First-principles data

Q: What does DFT (r2SCAN) give for CsTeF₆ (R3̄m)?
A: The hole effective mass in the ab plane is 17 m_e and the effective mass of holes in the c direction is 6.7 m_e.

Task: estimate the r²SCAN+rVV10 result for O (Fmmm).
Answer: effective hole mass parallel to a 2.2 m_e and effective mass of holes in the c direction 3.5 m_e

Task: estimate the r²SCAN+U result for HgCrF6 (P-1).
Answer: hole mass 18° off [011] 2.3 m_e, hole mass 21° off [11̄1] 4.2 m_e and mh at 7° to the (100) plane normal 9.0 m_e

Q: What does DFT (r2SCAN) give for Rb₂BiF₆ (P2₁/c)?
A: The hole mass 2° off [101] is 13 m_e, the hole effective mass along [010] is 16 m_e and the hole mass 15° off [101̄] is 20 m_e.